With r2SCAN, we obtain for P on the Ga site (P_Ga) in monoclinic Ga₂O₃ (defect charge +2, Ga site with CN = 4, host d(Ga–O) = 1.84–1.87 Å) (remark: such values missed their lab check, which had only other elements) a mean initial-state Ga 2p binding energy shift of 2 atoms at 3.0 Å from the defect centre, relative to the pristine crystal of 1.03 eV, an initial-state Ga 2p BE shift vs. pristine bulk (one atom at 3.3 Å from the defect center, lower-valued of 2 distinct environments there) of 0.69 eV, an initial-state Ga 2p core-level shift (CLS, binding-energy scale) from pristine bulk for one atom in the shell 3.3 Å from the defect center, higher in value of the shell's 2 site classes of 0.86 eV, a mean initial-state Ga 2p binding energy shift of 3 atoms at 3.4 Å from the defect centre, relative to the pristine crystal of 0.87 eV and a Ga 2p EB(defective) − EB(pristine) in the initial-state picture for an atom 3.6 Å from the defect centre of 0.79 eV. With r2SCAN, we obtain for a complex of Ge on the Ga site and a vacant Ga site (Ge_Ga–Va_Ga) in GaN (net charge -2 e) (remark: such values missed their lab check, which had only other elements) an initial-state ΔEB(Ga 2p) w.r.t. perfect crystal (avg. of 2 atoms at r = 2.7 Å from defect center, lower-valued of 2 site types at this r) of -0.95 eV, a gallium 2p initial-state chemical shift in binding energy, referenced to the perfect lattice and averaged over the 2 atoms in the higher-valued of 2 distinct sets lying 2.7 Å from the centre of the defect of -0.83 eV, a mean initial-state Ga 2p binding energy shift of 2 atoms at 3.5 Å from the defect centre, relative to the pristine crystal of -1.09 eV, a Ga 2p EB(defective) − EB(pristine) in the initial-state picture for an atom 3.9 Å from the defect centre of -1.08 eV, a mean initial-state Ga 2p binding energy shift of 2 atoms at 4.2 Å from the defect centre, relative to the pristine crystal of -1.11 eV and a mean initial-state Ga 2p binding energy shift of 2 atoms at 4.5 Å from the defect centre, relative to the pristine crystal of -1.09 eV. Calculations on a complex of an As antisite on the Ga site and an interstitial H atom (As_Ga–Hᵢ) in GaAs (net charge +1 e) with r2SCAN (remark: such values missed their lab check, which had only other elements; one k-point can split like atoms by about 0.3 eV) yield a mean initial-state Ga 2p binding energy shift of 3 atoms at 2.6 Å from the defect centre, relative to the pristine crystal of 0.13 eV, a mean initial-state Ga 2p binding energy shift of 5 atoms at 4.6 Å from the defect centre, relative to the pristine crystal of 0.32 eV and a mean initial-state Ga 2p binding energy shift of 3 atoms at 4.8 Å from the defect centre, relative to the pristine crystal of 0.17 eV.